| Crystal | Symmetry | System | experiment | Method | Result |
|---|---|---|---|---|---|
| Sc6Ir12Ga2Al3Sn | P4/mmm | - | - | DFT (r2SCAN) | net magnetic moment 0.00 μB per atom |
| SrCaO2 | R-3m | - | - | DFT (r2SCAN) | shear modulus 68 GPa; Young's modulus 167 GPa |
| ZnGa4P4S | R3m | temperature: 300 | - | Boltzmann equation in r2SCAN+rVV10 | mean lattice thermal conductivity in r2SCAN with dispersion forces at 300 K 37.8 W/(m K); lattice thermal conductivity in its worst direction at 300 K by the Boltzmann equation in r2SCAN 34.27 W/(m K); ratio of the best direction's lattice thermal conductivity to the worst's at 300 K by the Boltzmann equation in r2SCAN 1.16; mean width of the phonons, as a share of their frequency, at 300 K by the Boltzmann equation in r2SCAN 0.78 %; share of the lattice thermal conductivity that is tunnelling between modes at 300 K by the Boltzmann equation in r2SCAN 0.41 % |
| ordered In0.5Al0.5O | Fd-3m | - | - | DFT (r2SCAN) | shear modulus 33 GPa; Young's modulus 90 GPa |
| K2NaAgAl4S8 | P21/c | (001) surface | - | r2SCAN+rVV10 | surface energy 0.56 J/m² |
| AgI-IV | - | - | AgI (phase not stated): electron mass 0.53 m_e (weighted average over directions) | r2SCAN+rVV10, without spin-orbit coupling, over all directions | mean electron effective mass 0.24 electron masses |
| LiTi3N4 | Cmmm | - | - | DFT (r2SCAN) | volume 9.3 Å³ per atom |
| Ti4B2C2O | P-3m1 | - | - | DFT (r2SCAN) | volume 9.6 Å³ per atom |